Simulation summary

Crystal  Symmetry  System  Functional  Remark  Ge local moment for q = -1 (PAW sphere) [μB]
MgZnSe2  P-4m2  Ge(Se), atomically ordered alloy  r2SCAN+rVV10  the spin is unsure; this charge state isn't settled  0.31